Calculated properties

Crystal; Space group; Theory; Remark; Highest zone-center phonon [cm⁻¹]
V2Pd2C; R-3m; PET-OMat-S (machine-learned potential); without LO-TO splitting; 710